Computed values

With SCAN, we obtain for orthorhombic Ba2In2O5 (remark: doubtful: it includes the strain energy of another functional's geometry) an energy of formation of -2.37 eV per atom. Calculations on TiCrAl6 in P4/mmm with DFT-HSE06 (remark: doubtful: it includes the strain energy of another functional's geometry) yield an energy of formation of -0.29 eV per atom. With DFT-PBEsol, we obtain for Cu4Ge2Se3S3 in Pmm2 (Pmm2 atomic arrangement with 56% mixed pairs) an energy of formation of -0.30 eV per atom. Calculations on Cs3RbOBr2 in Immm with DFT-PBEsol yield an energy of formation of -1.53 eV per atom.